Calculated properties

| formula | space group | case | method | remark | surface energy per unit area [J m⁻²] |
|---|---|---|---|---|---|
| orthorhombic Zn(NH3)CO3 | Pna2_1 | (100) surface | r2SCAN+rVV10 | - | 0.5 |
| rhombohedral Ba3Mn2O8 (barium hypomanganate) | R-3m | (0001) surface | r2SCAN+rVV10 | - | 0.7 |
| tetragonal CuAlGeTe4 | I-4 | (101) surface | r2SCAN+rVV10 | may be polar | 0.5 |
| cubic Gd2HgS4 | Fd-3m | (311) surface | r2SCAN meta-GGA | - | 0.6 |
| hexagonal La5Si3 | P6_3/mcm | (10-10) surface | r2SCAN+rVV10 | - | 1.0 |
| Mg4TeSe2S | Pmn21 | (210) surface | r2SCAN meta-GGA | - | 0.5 |
| YSb3Te6 | R3m | (0001) surface | r2SCAN meta-GGA | - | 0.1 |
| monoclinic Sc2Ti3Si4 | P2_1/c | (11-3) surface | r2SCAN meta-GGA | - | 2.0 |